## BeCd4S5 (space group I-4)
DFT-r2SCAN results
hole effective mass mh* harmonically averaged over directions: 0.417 mₑ
GH: 23.06 GPa
Young's modulus (Voigt–Reuss–Hill average): 62.06 GPa
elastic constant C11: 91.31 GPa
elastic constant C12: 50.43 GPa
elastic constant C13: 58.05 GPa

## As2OS2 (space group C2/m)
HSE06+D3 results
remark: doubtful
hole effective mass mh* harmonically averaged over directions: 1.002 mₑ

## Hg3Pb2SnCa3O6Cl6 (space group Cm)
DFT-r2SCAN results
hole effective mass mh* harmonically averaged over directions: 1.163 mₑ
mixing enthalpy with respect to Cm CaPbHgO2Cl2 and Cm CaSnHgO2Cl2: -4.363 meV atom⁻¹

## SnPbCs2GeTe4 (space group Cm)
DFT-PBEsol results
remark: doubtful
hole effective mass mh* harmonically averaged over directions: 0.404 mₑ

## HgPb2Sn2Se5 (space group Cm)
DFT-r2SCAN results
remark: doubtful: the gap is so narrow that the bands may be inverted
hole effective mass mh* harmonically averaged over directions: 0.214 mₑ

## SnGeS2Se2 (space group P2_1/m), 2D slab, number of layers: 2
rVV10 results
remark: doubtful: the gap is so narrow that the bands may be inverted
hole effective mass mh* harmonically averaged over directions: 0.465 mₑ

## GaIn4BP6 (space group Cm)
DFT-PBEsol results
remark: doubtful: the gap is so narrow that the bands may be inverted
hole effective mass mh* harmonically averaged over directions: 0.177 mₑ

## NaIBr3 (space group P-1)
TM results
hole effective mass mh* harmonically averaged over directions: 1.547 mₑ

## Bi2CaO4 (space group R-3m)
DFT (LDA) results
hole effective mass mh* harmonically averaged over directions: 1.606 mₑ
elastic constant C11: 140.2 GPa
elastic constant C12: 118.0 GPa
elastic constant C13: 34.32 GPa
elastic constant C33: 64.38 GPa

## BaCaB4F16 (space group C2/m)
r²SCAN+rVV10 results
remark: doubtful
hole effective mass mh* harmonically averaged over directions: 4.556 mₑ

## Cd4ZnS3Se2 (space group Cm)
DFT (LDA) results
hole effective mass mh* harmonically averaged over directions: 0.181 mₑ

## AgTeI (space group C2/m)
HISS+SOC results
remark: doubtful
hole effective mass mh* harmonically averaged over directions: 0.271 mₑ

## Hf2Te3SCl4 (space group Cm)
rev-vdW-DF2 results
hole effective mass mh* harmonically averaged over directions: 0.681 mₑ
median of the energy distribution of optical transitions: 2.897 eV
mixing enthalpy with respect to C2/m HfS2Cl2 and C2/m HfTe2Cl2: -10.33 meV atom⁻¹

## CdBa2Sb2 (space group Cmc2_1)
DFT (LDA) results
hole effective mass mh* harmonically averaged over directions: 0.178 mₑ

## Nb2BaO6 (space group C2/m)
DFT (LDA) results
remark: doubtful
hole effective mass mh* harmonically averaged over directions: 1.325 mₑ

## Sn3S4Se2 (space group C2/m)
DFT (LDA) results
hole effective mass mh* harmonically averaged over directions: 0.825 mₑ

## Zn4SiGe3O12 (space group R3)
DFT-r2SCAN results
hole effective mass mh* harmonically averaged over directions: 2.374 mₑ
mixing enthalpy with respect to R3c ZnGeO3 and R3c ZnSiO3: 5.633 meV atom⁻¹

## SrSc2O4 (space group Cmcm)
DFT-r2SCAN results
remark: doubtful
hole effective mass mh* harmonically averaged over directions: 1.482 mₑ

## Ca2PbI6 (space group P-31m), sheet, 1 layer
vdW-DF3-opt1 results
hole effective mass mh* harmonically averaged over directions: 1.406 mₑ

## AuCuCs2I6 (space group I4/mmm)
DFT-r2SCAN results
hole effective mass mh* harmonically averaged over directions: 0.381 mₑ

## Y2BaO4 (space group Fd-3m)
AM05 results
hole effective mass mh* harmonically averaged over directions: 1.395 mₑ

## Cd7ZnSeTe7 (space group Pmm2)
DFT (LDA) results
hole effective mass mh* harmonically averaged over directions: 0.108 mₑ

## CdLiAgSiSeS3 (space group P1)
DFT-PBEsol results
remark: doubtful
hole effective mass mh* harmonically averaged over directions: 0.915 mₑ

## CsLiSeO4 (space group F-43m)
r²SCAN+rVV10 results
remark: doubtful
hole effective mass mh* harmonically averaged over directions: 2.700 mₑ

## SnMgLi2Se2S2 (space group Pc)
DFT-PBEsol results
hole effective mass mh* harmonically averaged over directions: 0.620 mₑ
mixing enthalpy with respect to Pc Li2MgSnS4 and Pc Li2MgSnSe4: -1.537 meV atom⁻¹

## MgMoN2 (space group P63/mmc)
DFT-r2SCAN results
hole effective mass mh* harmonically averaged over directions: 0.418 mₑ

## Zn4SiGeO8 (space group I-4)
DFT-PBEsol results
hole effective mass mh* harmonically averaged over directions: 2.838 mₑ
median of the energy distribution of optical transitions: 9.666 eV
mixing enthalpy with respect to I-42d Zn2SiO4 and I-42d Zn2GeO4: 3.347 meV atom⁻¹

## GaIn3Sr2O8 (space group R-3m)
r²SCAN+D3(BJ)-ATM results
remark: doubtful
hole effective mass mh* harmonically averaged over directions: 1.927 mₑ

## Zn5MgCd2Te8 (space group Cm)
DFT-r2SCAN results
hole effective mass mh* harmonically averaged over directions: 0.248 mₑ
mixing enthalpy with respect to Pmm2 CdZn3Te4 and Pmm2 CdMg3Te4: 4.507 meV atom⁻¹

## MgAs4 (space group P2_1/c)
r²SCAN+rVV10 results
hole effective mass mh* harmonically averaged over directions: 0.305 mₑ
median of the energy distribution of optical transitions: 3.874 eV

## ZrPtSSe3 (space group Cm), sheet, 2 layers
rVV10 results
remark: doubtful
hole effective mass mh* harmonically averaged over directions: 0.545 mₑ

## Cd2SiGeO6 (space group R3)
mTASK results
remark: doubtful
hole effective mass mh* harmonically averaged over directions: 2.162 mₑ